DFT results

1. anatase TiO2: r²SCAN+D3(BJ)-ATM computed band gap 2.52 eV; vs observed: band gap = 3.2 eV (anatase, bulk value)
2. Pd5Ag4Zn(1 1 0) (P4/mmm), 6.0 Å film: r²SCAN+D3(BJ)-ATM computed band gap 0.00 eV
3. Sr2ZnNBi (P2_1/m): HSE06 computed band gap 0.62 eV
4. SrSc2In3 (P4/mmm): HSE06 computed band gap 0.00 eV
5. Co2PtNi2, (110) thin film, about 7 Å thick (on the ordered crystal's own axes): HSE06 computed band gap 0.00 eV
6. FeIr2Pd(11-20) (R3m), 8.1 Å film: HSE06 computed band gap 0.00 eV
7. CaIrGa4(0 0 1) (Pmma), 13.8 Å film: r2SCAN computed band gap 0.00 eV
8. ordered K2.5Li0.5Sb (R-3m): HSE06 computed band gap 1.09 eV